r2SCAN+rVV10 run on GaSe (gallium(II) selenide) [P63/mmc], (0001) surface plane, β-GaS-type structure, 16.1 Å slab, relaxed in the 1×1 cell, cut between atomic planes 3.31 Å apart, with Se outermost on both sides (remark: may be a surface state) finished: ionization potential (IP) of the highest occupied state = 5.73 eV
PBE0-D3(BJ)//ωB97X-D3(BJ) run on the gas-phase dissociation GaCl2(NiPr2) → GaCl2 + NiPr2 (remark: not checked against measurements) finished: ΔE_diss(0 K) = 3.00 eV